Ca₂YZn₃ [P4/mmm] / DFT-PBEsol / formation energy per atom -0.26 eV per atom
ScRu6P4 [P-6m2], neutral Ru vacancy (11-fold site), 33-atom cell / DFT-r2SCAN / mean density of states in a window of roughly ±0.4 eV centred on EF 0.479 states/eV per atom
Rb₅Hg₁₉ [I4/m], neutral Rb vacancy (V_Rb) (16-fold site), supercell size: 24 atoms / DFT-r2SCAN / mean density of states in a window of roughly ±0.4 eV centred on EF 0.325 states/eV per atom
BeAg₂SiSe₄ [I4̄], substitutional Co on the Ag site (Co_Ag) (site 1 of 2), 1 of 10 replaced / DFT-r2SCAN / a 5.859 Å / cell parameter along the c axis 10.28 Å / mean dopant-site bond length (CN = 4) 2.440 Å / volume change per atom -1.294 %
Cd₃Mg₂S₄Se [Imm2] / r2SCAN+D3(BJ) / calculated E_gap 0.90 eV
Cd₇Se₃Te₄ [R3m], substitutional Cl on the Te site (Cl_Te) (site 2 of 4), 1 of 12 replaced / DFT-r2SCAN / a 4.516 Å / cell parameter along the c axis 77.15 Å / mean dopant-site bond length (CN = 4) 2.823 Å / volume change per atom 0.079 %
MgHgSe₂ [Cm], (0 1 0) slab, 10.7-Å-thick slab / HSE03 / calculated smallest direct gap 1.980 eV
HfTiS₄ [C2/m], atomically thin sheet, number of layers: 2 / rVV10 (remark: doubtful: the cells may differ in a second way, such as a distortion that only some of them made, so their differences needn't come from the stated change) / ionization potential (IP) 6.27 eV
V4Pd5 [I4/mmm] / DFT-HSE06 (remark: doubtful: it includes the strain energy of another functional's geometry) / formation energy per atom -0.23 eV per atom
NiTa2O6 [P42/mnm], V substituting for Ta, 1 in 8 / DFT-r2SCAN / net spin magnetization integrated over the cell 8 μB / maximum local spin moment 1.686 μB
Au₄GeBi₂ [P2₁/m], (1 1 0) slab, 9.0-Å-thick slab / DFT-r2SCAN / mean density of states in a window of roughly ±0.2 eV centred on EF 0.302 states/eV per atom
InSiTe₃ [P3̄1m], atomically thin sheet, number of layers: 3 / rev-vdW-DF2 / energy of cleavage 0.30 J/m2
Mg3Cd3Se4Te2 [P3m1], neutral Cd-on-Te antisite (next to 4 Cd), 48-atom cell / TASK / calculated widest DOS gap near the Fermi level EF 1.212 eV / calculated HOMO-LUMO energy gap ΔEHL 0.021 eV
mercury selenide [Pnma], atomically thin sheet, number of layers: 3 / HSE06+D3 / electron effective mass 0.18 mₑ
Pb₄SnTe₅ [I4/mmm], (1 0 0) slab, 9.1-Å-thick slab / DFT-HSE06 / calculated smallest direct gap 1.118 eV [measured: Pb0.8Sn0.2Te (alloy, Fm-3m): band gap 0.21 eV (300 K, p-type, electrolyte contact, near-surface region, capacitance-voltage extrapolation)]
SrPd₄Si₂ [P4₂/mnm] / r2SCAN+SOC / mean density of states in a window of roughly ±0.4 eV centred on EF 0.442 states/eV per atom